1. ligand exchange between RhF$_{6}$ and SiH$_{3}$N(CH$_{3}$)$_{2}$ to give Rh(N(CH$_{3}$)$_{2}$)F$_{5}$ and SiH$_{3}$F in the gas phase: ωB97M-V//ωB97X-D3(BJ) (remark: not checked against measurements) activation enthalpy at 298 K (from separated reactants, quartet path) -199.4 kJ/mol
2. polar orthorhombic (Pca21) Hf$_{0.5}$Zr$_{0.5}$O$_{2}$ with La on 6.25% of the cation sites and Ta on 6.25% of the cation sites, epitaxially strained to the (001) plane of the polar phase at +2% biaxial strain, in its own lowest-energy orientation, single Hf$_{14}$Zr$_{14}$La$_{2}$Ta$_{2}$O$_{64}$ SQS: r2SCAN (remark: not checked against measurements) energy relative to the polar Pca21 film -10.5 meV per formula unit
3. interstitial-type O defect near the boundary of non-crystalline La$_{2}$O$_{3}$ on non-crystalline SiO$_{2}$, amorphous La$_{2}$O$_{3}$ side of interface 1, depth 4.4 Å, bound to 2 La and 1 Si in the +2 charge state, 2 La and 1 Si in the -2 state: TASK (remark: one site in one model; includes a wider rearrangement of the stack; the defect moves or rebonds away from this site; its depth differs with its charge; the same calculation in HSE06 missed its lab check) transition level above valence band of amorphous La2O3 (0/-2) 0.95 eV
4. amorphous mixed oxide of indium, gallium and zinc in the atomic proportions 2:1:3, Zn atom (bonded to 4 O; 3.61 Å from the defect) at interstitial H (charge -1; as a hydroxyl; nearest metals Zn at 2.6 Å, Zn at 2.6 Å, In at 2.6 Å, In at 2.8 Å and In at 2.8 Å): r2SCAN (remark: such values missed their lab check; a learned potential made the glass; it may ionize in a larger cell; metals trap two of the electrons, and in HSE06 such forms are almost never as stable as charge +1; includes a lasting rearrangement of the glass) quadrupole coupling C_Q of ⁶⁷Zn 24.3 MHz, field-gradient asymmetry η 0.43
5. clean (1$\bar{1}$02) face of α-phase Al$_{2}$O$_{3}$, etch step (*F)2(*O)(*OH)2AlF → the surface without it + AlF3(g) (AlF3 leaving; once the site has reacted with 3 HF), simulation box with 1.22 nm² in-plane area: r2SCAN+rVV10 (remark: it's only for a move to another site; the saddle may be that of another motion) zero-point correction to the activation barrier -0.02 eV
6. a-AlOF, ligand transfer F* + Zn(C2H5)2 → C2H5* + ZnF(C2H5), which hands C2H5 to a top Al atom (originally bonded to 4 F and 2 O), periodic surface cell, 1.39 nm² in area: r2SCAN+rVV10 (remark: one site of one small amorphous model; the starting site has a lower form) Bader charge of the reacting F atom at the transition state -0.90 e, Bader charge of the reacting Zn atom at the transition state 1.08 e, Bader charge of the reacting C atom at the transition state -0.72 e
7. the gas-phase dissociation As(NHMe)3 → As(NHMe)2 + NHMe: CCSD(T)//ωB97X-D3(BJ) (remark: not checked against measurements) bond dissociation energy at 0 K 2.83 eV
8. quartz (silica) (P3$_{2}$21, no. 154), point defect F$_{\mathrm{i}}$, net spin moment: 1 μB for charge 0, 0 μB for charge -1: r2SCAN (remark: from an extrapolated curve; such barriers missed their lab check, and real ones can be far lower) classical capture barrier from the configuration-coordinate curves (hole capture at charge -1) 0.06 eV, Marcus capture barrier (hole capture at charge -1) 0.00 eV
9. 2H-molybdenum ditelluride, point defect Ce$_{\mathrm{Mo}}$: HSE06 distance from the Ce atom to its nearest neighbour, Te (charge 0) 2.93 Å, displacement of the Ce atom from the lattice site (charge 0) 0.03 Å, distance from the Ce atom to its nearest neighbour, Te (charge -1) 2.91 Å, displacement of the Ce atom from the lattice site (charge -1) 0.01 Å, distance from the Ce atom to its nearest neighbour, Te (charge -2) 2.91 Å, displacement of the Ce atom from the lattice site (charge -2) 0.00 Å
10. extra H₂O molecule, whole or dissociated into two OH groups, in amorphous Ga-Zn oxide (Ga:Zn = 5:1), averaged over sites lining voids, E$_{F}$ at E$_{C}$, relative to water in the gas phase: HSE06 (relaxed in HSE06) (remark: a learned potential made the glass; not checked against measurements, and a related check on crystals missed; without dispersion) formation energy (charge 0, as two hydroxyls) -0.29 eV, formation energy (charge 0, as a whole molecule) -0.28 eV
11. the aqueous oxidation of the Si-Si bond of SiH2(SiH3)-SiH3 (a cluster model of silicon) by H2O2, no further explicit waters, etchant at 1 mol/L, one-step oxidation: ωB97M-V/C-PCM//B3LYP-D4 (remark: this method missed its lab check; the change with temperature is unreliable) log10 of the Eyring rate per bond in s⁻¹ (80 °C, 1 mol/L of etchant) -13.3
12. isolated Al adatom on Zn(0001): r2SCAN+rVV10 (remark: this method missed its lab check on barriers) hopping diffusion barrier in the easiest direction 0.035 eV